First-principles data

Q: What does r2SCAN shifted to the HSE06 gap give for monoclinic Li3Cd2AuO6 (C2/m, #12)?
A: The absorption threshold for vertical transitions at α = 1 μm⁻¹ is 3.51 eV, the calculated offset of the absorption onset above the band gap is 0.52 eV, the absorption threshold for vertical transitions at α = 10 μm⁻¹ is 3.76 eV, the direct optical absorption coefficient α at λ = 589 nm is 0.00 per μm and the maximum theoretical PV efficiency for a 0.5-micrometer-thick absorber (direct absorption only) is 1.2 %.